{"formula": "Mn2Ga2S5", "sg": "P63/mmc", "xc": "rev-vdW-DF2", "remark": "not the ground state", "net moment [μB per atom]": 0.93}
{"formula": "UFeGa5", "sg": "P4/mmm", "xc": "PBEsol+SOC", "net moment [μB per atom]": 0.10}